monoclinic HfO2 (P21/c), C on O's site next to interstitial H, charge 0, spin 1/2, on the O site with 3 Hf at a mean 2.08 Å, about C1 symmetry, nucleus: Hf with 6 O at 2.08 to 2.21 Å, 1 C at 2.18 Å and 1 H at 2.24 Å, 2.18 Å from the atom with the most spin
functional: HSE06
remark: this charge is never the stable one
net spin on the atom (in its Voronoi cell): 0.015 electrons
net s spin on the atom (in its PAW sphere): 0.001 electrons
net p spin on the atom (in its PAW sphere): 0.002 electrons
net d spin on the atom (in its PAW sphere): 0.007 electrons

diamond cubic Si (Fd-3m), In on Si's site next to In on Si's site, charge -1, spin 1/2, about D3d symmetry, nucleus: Si with 4 Si at 2.33 to 2.36 Å, 3.92 Å from the atom with the most spin, mean of 12 alike
functional: r2SCAN on HSE06 geometries
net spin on the atom (in its Voronoi cell): 0.001 electrons

4H-SiC (P63mc), As on Si's site next to a vacancy of C, 4H polytype, charge +2, spin 1/2, on the hexagonal site of C and the hexagonal site of Si, about C3v symmetry, nucleus: Si with 4 C at 1.88 to 1.91 Å, 6.16 Å from the atom with the most spin, mean of 3 alike
functional: HSE06
net spin on the atom (in its Voronoi cell): 0.008 electrons
net s spin on the atom (in its PAW sphere): 0.001 electrons
net p spin on the atom (in its PAW sphere): 0.002 electrons
net d spin on the atom (in its PAW sphere): 0.002 electrons

beta-Si3N4 (P63/m), Si on N's site, charge +2, spin 1/2, on the N site with 3 Si at a mean 1.73 Å, about C1 symmetry, nucleus: Si with 3 N at 1.68 to 1.70 Å and 1 Si at 2.33 Å, 2.33 Å from the atom with the most spin
functional: PBEsol on HSE06 geometries
net spin on the atom (in its Voronoi cell): 0.139 electrons

alpha-Al2O3 (R-3c), C on Al's site next to interstitial H, charge -1, spin 1/2, about C1 symmetry, nucleus: C with 1 H at 1.05 Å and 2 O at 1.40 to 1.42 Å, part of the defect and with the most spin
functional: r2SCAN on HSE06 geometries
remark: this charge is never the stable one
net spin on the atom (in its Voronoi cell): 0.706 electrons

α-quartz SiO2, (C_Si–V_Si) defect complex, charge -3, spin 1/2, about C1 symmetry, nucleus: Si with 4 O at 1.58 to 1.65 Å, 3.59 Å from the atom with the most spin
functional: PBEsol on HSE06 geometries
remark: HSE06, which gave the structure, may spread the hole too far
net spin on the atom (in its Voronoi cell): 0.017 electrons

zinc-blende Si0.5Ge0.5, B_i defect, an ordered alloy, charge 0, spin 1/2, about Cs symmetry, nucleus: Si with 1 B at 1.96 Å and 3 Ge at 2.38 to 2.47 Å, 2.92 Å from the atom with the most spin
functional: HSE06
remark: this charge is never the stable one
net spin on the atom (in its Voronoi cell): 0.019 electrons
net s spin on the atom (in its PAW sphere): 0.006 electrons
net p spin on the atom (in its PAW sphere): -0.001 electrons
net d spin on the atom (in its PAW sphere): 0.004 electrons

rutile SnO2, O_i defect, charge +1, spin 1/2, about C1 symmetry, nucleus: Sn with 6 O at 2.06 to 2.07 Å, 4.27 Å from the atom with the most spin
functional: HSE06
net spin on the atom (in its Voronoi cell): 0.000 electrons

anatase (TiO2), Cu_Ti defect, charge -2, spin 1/2, about C2v symmetry, nucleus: Ti with 6 O at 1.85 to 2.01 Å, 3.72 Å from the atom with the most spin, mean of 2 alike
functional: DD-PBE0 on HSE06 geometries
net spin on the atom (in its Voronoi cell): 0.010 electrons